Computed values

Q: What does r2SCAN+SOC give for Hf substituting for Ti (next to 9 Pd and 5 Ti) in Ti3Pd5 (P4/mmm) (1 in 12)?
A: The electronic density of states near the Fermi level (within about 0.4 eV) is 0.670 states/eV per atom.